Calculated properties

Q: What does CHGNet 0.3.0 (machine-learned potential) give for SrAg2Hg intermetallic (Cmcm, No. 63) (under uniaxial strain of +2.4% in the [001] direction)?
A: The strain energy is 0.872 meV/atom and the axial stress under uniaxial loading (tensile positive) is 0.458 GPa.

Q: What does PBEsol give for cadmium magnesium fluoride (CdMgF4) (Cmmm, No. 65)?
A: The θ_D from the mean sound velocity is 372.9 K.